[r²SCAN] tetragonal VBO4 (I41/amd): density = 4.40 g cm⁻³, energy above the lowest-energy combination of other phases = 164 meV per atom, cohesive energy = 6.05 eV atom⁻¹
[r²SCAN] orthorhombic Ti2SiAs (Cmcm): compression modulus = 129 GPa